H-terminated Si(001)-(2×1) stepped surface whose SB step edges are not rebonded, reaction BH3(g) + H* → BH2* + H2(g) (exchange with a surface group; the two bonds swap partners) at a surface Si atom at a step's edge, cell cross-section 4.73 nm² parallel to the surface by r2SCAN+rVV10 (remark: the saddle covers only a later part of the step) → zero-point energy correction to the activation energy from the adsorbed state -0.13 eV, change in the transition-state energy on including ZPE, versus separated reactants 0.00 eV
hydroxylated α-cristobalite SiO₂(101) with 4.9 single silanols per nm², reaction O-Mo(NtBu)2(NMe2)* + H → O-Mo(NtBu)2* + HNMe2 (ligand's removal by a hydrogen atom; following O-H* + Mo(NtBu)2(NMe2)2 → O-Mo(NtBu)2(NMe2)* + HNMe2; the grafted Mo is bonded to one O of the surface), cell cross-section 1.63 nm² parallel to the surface by r2SCAN+rVV10 (remark: the surface has already gained unpaired spins) → zero-point energy correction to the activation energy from the adsorbed state -0.02 eV, ΔZPE_ads before reaction 0.17 eV
otherwise clean Si₀.₅Ge₀.₅(001)(2×1) of an unrelaxed epilayer lattice-locked to silicon, −2.0% biaxial strain, reaction SiHCl2* → SiCl2* + H* (decomposition of an adsorbed fragment; the group's H moves to a surface Si atom that is three or more bonds from its site, and its Si atom bonds to a surface Ge atom that is two bonds from its site) at the two atoms of one dimer (Si-SiHCl2 and Si-H), cell cross-section 2.36 nm² parallel to the surface by r2SCAN+rVV10 (remark: one random arrangement of the alloy; the reference surface relaxed to a lower form) → ΔZPE‡ -0.10 eV, ZPE contribution to the reaction energy ΔE 0.00 eV